Computed values

Crystal	Functional	Result
type-B CoSi2/Si interface at a doping concentration of 2 × 10²⁰ cm⁻³	PBE	energy barrier for electrons 0.385 eV; ideal work of separation 2.79 J m-2; penetration of EF into the bands of the slab 0.00 eV; log10 specific contact resistivity, n-type -8.75 Ω cm²; common logarithm of the p-contact specific contact resistance -8.79 Ω cm²
multilayer Ti2CO2 MXene	HSE06	calculated minimum direct band gap 1.40 eV